When Au on Si's site next to Sn on Si's site in diamond cubic Si (Fd-3m) (charge 0, spin 1/2, about Cs symmetry, nucleus: Si with 4 Si at 2.36 to 2.37 Å, 3.82 Å from the atom with the most spin, mean of 2 alike) is calculated with HSE06 (remark: the isotropic part lacks core polarization), the ²⁹Si principal hyperfine coupling constant (smallest in magnitude) is -9.58 MHz, the ²⁹Si principal hyperfine coupling constant (intermediate in magnitude) is -9.91 MHz and the largest-magnitude principal value of the ²⁹Si hyperfine tensor is -17.6 MHz.
We ran HSE06 on the (N(O) + P(Si)) complex in hafnon (hafnium silicate) (charge -1, spin 1/2, about C1 symmetry, nucleus: Si with 4 O at 1.61 to 1.63 Å, 3.65 Å from the atom with the most spin) (remark: this charge is never the stable one; the isotropic part lacks core polarization) and found that its ²⁹Si principal hyperfine coupling constant (smallest in magnitude) is -0.08 MHz, its ²⁹Si principal hyperfine coupling constant (intermediate in magnitude) is 0.66 MHz and its largest-magnitude principal value of the ²⁹Si hyperfine tensor is -2.70 MHz.
We ran HSE06 on Ni on Si's site in 3C-SiC (F-43m) (3C polytype, charge +1, spin 1/2, about C3v symmetry, nucleus: Si with 4 C at 1.87 to 1.89 Å, 3.13 Å from the atom with the most spin, mean of 3 alike) (remark: the isotropic part lacks core polarization) and found that its ²⁹Si principal hyperfine coupling constant (smallest in magnitude) is -11.0 MHz, its ²⁹Si principal hyperfine coupling constant (intermediate in magnitude) is -11.1 MHz and its largest-magnitude principal value of the ²⁹Si hyperfine tensor is -17.2 MHz.
When N on O's site next to Si on Hf's site in HfO2 (Pca21) (charge 0, spin 1/2, on the O site with 3 Hf at a mean 2.10 Å, about C1 symmetry, nucleus: Si with 4 O at 1.69 to 1.97 Å and 1 N at 1.83 Å, part of the defect, 1.83 Å from the atom with the most spin) is calculated with HSE06 (remark: this charge is never the stable one; the electron may be partly the host's own; the isotropic part lacks core polarization), the ²⁹Si principal hyperfine coupling constant (smallest in magnitude) is 39.8 MHz, the ²⁹Si principal hyperfine coupling constant (intermediate in magnitude) is 41.3 MHz and the largest-magnitude principal value of the ²⁹Si hyperfine tensor is 43.0 MHz.
We ran HSE06 on Si on As's site next to a vacancy of As in zinc-blende GaAs (F-43m) (charge +1, spin 1/2, about Cs symmetry, nucleus: Si with 4 Ga at 2.35 to 2.42 Å, part of the defect, 6.15 Å from the atom with the most spin) (remark: this charge is never the stable one; the isotropic part lacks core polarization) and found that its ²⁹Si principal hyperfine coupling constant (smallest in magnitude) is 0.84 MHz, its ²⁹Si principal hyperfine coupling constant (intermediate in magnitude) is 1.17 MHz and its largest-magnitude principal value of the ²⁹Si hyperfine tensor is 1.44 MHz.
When the (Hf(Si) + Mg(Si)) complex in β-silicon nitride (charge -1, spin 1/2, about Cs symmetry, nucleus: Si with 4 N at 1.69 to 1.72 Å, 1.69 Å from the atom with the most spin) is calculated with HSE06 (remark: the isotropic part lacks core polarization), the ²⁹Si principal hyperfine coupling constant (smallest in magnitude) is 27.5 MHz, the ²⁹Si principal hyperfine coupling constant (intermediate in magnitude) is 27.9 MHz and the largest-magnitude principal value of the ²⁹Si hyperfine tensor is 29.3 MHz.
We ran HSE06 on N on O's site next to interstitial Na in alpha-quartz SiO2 (P3221) (charge +1, spin 1/2, about C1 symmetry, nucleus: Si with 3 O at 1.60 to 1.61 Å and 1 N at 1.73 Å, 1.73 Å from the atom with the most spin) (remark: the isotropic part lacks core polarization) and found that its ²⁹Si principal hyperfine coupling constant (smallest in magnitude) is 34.2 MHz, its ²⁹Si principal hyperfine coupling constant (intermediate in magnitude) is 35.6 MHz and its largest-magnitude principal value of the ²⁹Si hyperfine tensor is 36.6 MHz.
When the (B(Si) + C(N)) complex in sinoite (disilicon dinitride oxide) (charge -1, spin 1/2, about C1 symmetry, nucleus: Si with 1 O at 1.64 Å, 2 N at 1.73 to 1.74 Å and 1 C at 1.81 Å, 1.81 Å from the atom with the most spin) is calculated with HSE06 (remark: the isotropic part lacks core polarization), the ²⁹Si principal hyperfine coupling constant (smallest in magnitude) is 35.9 MHz, the ²⁹Si principal hyperfine coupling constant (intermediate in magnitude) is 41.3 MHz and the largest-magnitude principal value of the ²⁹Si hyperfine tensor is 42.7 MHz.